DFT results

formula & symmetry & system & functional & remark & result \\
\hline
ordered Hf$_{0.5}$Zr$_{2.5}$Ru$_{2}$ & P4/mmm & (110) facet, 4.6-Å-thick slab & PBEsol & - & surface energy 1.95 J/m² \\
In$_{4}$Al$_{3}$PAs$_{6}$ & R3m & neutral vacant As site (Va$_{\mathrm{As}}$) (site 4 of 6), 42-atom cell, μ$_{i}$ = μ$_{i}$(pure element) & PBEsol & doubtful: it relaxed to a cell whose proportions differ from the given one's by over 8% & defect formation energy 1.98 eV \\
Y2TeS & P63/mmc & - & r2SCAN & - & lattice constant a 4.056 Å; lattice constant c 13.98 Å; density 5.624 g/cm³; mean distance to the nearest neighbour 2.839 Å; shortest distance between two atoms 2.746 Å \\
NaTlO$_{2}$ & I4$_{1}$/amd & (101) facet, 8.5-Å-thick slab & r2SCAN & - & ionization potential 4.90 eV \\
CaCoSb$_{2}$ & P4/nmm & (100) facet, 8.5-Å-thick slab & r2SCAN+rVV10 & - & density of states within about 0.2 eV of the Fermi level 0.467 states/eV per atom; spin polarisation near the Fermi level -3.31 %; largest spin moment on one atom 1.794 μB \\
La8As3PS4 & R-3m & Se substituting for S (site 2 of 2), 1 in 8 & r2SCAN & - & lattice constant a 8.569 Å; lattice constant c 20.86 Å; mean distance from the doped site to its 6 nearest neighbours 3.066 Å; change in volume per atom 0.704 % \\
Y$_{3}$Cu$_{2}$Al & P4/mmm & - & r2SCAN & - & volume 21.7 Å³ per atom \\
TaMnTe$_{2}$ & - & neutral Te-on-Mn antisite defect (Te$_{\mathrm{Mn}}$) in a sheet, 32-atom cell, μ$_{i}$ = μ$_{i}$(pure element) & PBEsol & - & defect formation energy 1.97 eV \\
arsenic dioxide & - & atomically thin sheet & HSEsol & - & electron affinity 4.52 eV \\
Zr$_{4}$BN$_{2}$ & Cmcm & substitutional F on the N site (F$_{\mathrm{N}}$), 1 out of 12 & MGGAC & - & density of states within about 0.4 eV of the Fermi level 0.360 states/eV per atom \\
Ba7Au2In2 & C2/m & neutral Ba vacancy (site 1 of 3), 33-atom cell, from the pure elements & HSE06 & doubtful: it includes the strain energy of another functional's geometry & defect formation energy 1.40 eV \\
ScHf$_{2}$N$_{3}$ & P-3m1 & (11-20) facet, 9.5-Å-thick slab & PET-OMAD-S (machine-learned potential) & - & surface energy 2.94 J/m² \\